{"compound": "Ba₂P₂S₆", "space_group": "P2₁/c", "method": "r²SCAN+rVV10", "density [g/cm³]": 3.44, "energy above competing phases [meV/atom]": -64, "cohesive energy [eV/atom]": 4.40}
{"compound": "Nb₅Te₂S₂", "space_group": "C2/m", "system": "(10-1) facet", "method": "RPBE", "adsorption energy of H by RPBE [eV]": 0.21, "adsorption energy of S by RPBE [eV]": -0.88, "adsorption energy of H less that of S by RPBE [eV]": 1.09}
{"compound": "Zn₃BN₃", "space_group": "P6₃/mmc", "method": "r²SCAN+rVV10", "density [g/cm³]": 5.13, "cohesive energy [eV/atom]": 4.04}
{"compound": "SrGeCl₄", "space_group": "P2₁", "method": "vdW-DF-cx", "volume [Å³ per atom]": 24.8}
{"compound": "Ba₂IrI₂", "space_group": "P-3m1", "method": "vdW-DF-cx", "density [g/cm³]": 5.78, "energy above competing phases [meV/atom]": 589, "states at Fermi level [per eV per atom]": 1.53}
{"compound": "HKMG stack (ZrN gate, 1.8 nm HfO₂, 0.7 nm SiO₂ interlayer) with 1 Zr at the cap plane, 3 atom(s) missing from the O plane, 4 missing from the contact plane and 1 C present in the second plane", "method": "drift-diffusion with the PBEsol/HSE06 barrier", "threshold voltage [V]": 0.110}
{"compound": "Li₂ZnCl₄", "space_group": "Fd-3m", "method": "HSE06", "computed band gap [eV]": 5.82}
{"compound": "IrCu₈", "space_group": "I4/mmm", "method": "r²SCAN", "magnetic moment [μB per atom]": 0.00}
{"compound": "Dy₅Pd₂Cd", "space_group": "I4/mcm", "system": "hydrogen at an interstitial site", "method": "r²SCAN", "remark": "4f moments left out", "binding energy of one added H atom [eV]": 1.22, "volume that one added H atom takes up [Å³]": 0.2, "change of the cell's net moment with one H atom added [μB]": -1.15}
{"compound": "Tl₈Sm₇InSe₁₆", "space_group": "P2/m", "system": "spin-paired calculation", "method": "r²SCAN+rVV10", "volume [Å³ per atom]": 29.4}
{"compound": "CaAcTeI₃", "space_group": "P2₁/m", "method": "r²SCAN+rVV10", "formation energy [eV per atom]": -1.84}
{"compound": "Na₂MoO₄", "space_group": "Fd-3m", "method": "G0W0 from r²SCAN", "least direct gap by G0W0 from r2SCAN [eV]": 7.51, "excess of the least direct gap over the band gap by G0W0 from r2SCAN [eV]": 0.04, "lab value": "optical gap = 4.57 eV (absorption edge from [F(R)hv]^2 plot, UV-Vis diffuse reflectance)"}
{"compound": "LiPb₂F₅", "space_group": "C2/m", "method": "r²SCAN", "density [g/cm³]": 7.11, "energy above competing phases [meV/atom]": 58, "cohesive energy [eV/atom]": 4.10}
{"compound": "Cs₄CdO₃", "space_group": "C2/c", "method": "r²SCAN", "density [g/cm³]": 5.07, "energy above competing phases [meV/atom]": -20, "cohesive energy [eV/atom]": 2.75}
{"compound": "α-ZrNCl", "space_group": "Pmmn", "system": "(001) facet", "method": "r²SCAN+rVV10", "semilocal ionisation energy [eV]": 6.68, "semilocal electron affinity [eV]": 4.42}
{"compound": "Cu₃PS₄", "space_group": "I-42m", "method": "HSE06", "computed band gap [eV]": 1.58}